Calculations on WC-type MoP(11-20) surface (thickness t = 9.6 Å) with PBE yield an E_vac − E_F of 4.44 eV.

With r2SCAN, we obtain for the (010) surface of Zr2NbCN2 [Imm2] (9.0 Å film) an E_vac − E_F of 2.59 eV.

With rev-vdW-DF2, we obtain for a thin film exposing the (001) face of Ta2NbGe6 (t_film ≈ 14 Å, surface ∥ parent {0001}_hex, Ti replacing the outermost Ta) an E_vac − E_F of 4.46 eV.

In experiments on NbN (phase not stated), the work function is 3.92 eV. With r2SCAN, we obtain for WC-type NbN(11-20) surface (thickness t = 4.4 Å) an E_vac − E_F of 3.83 eV.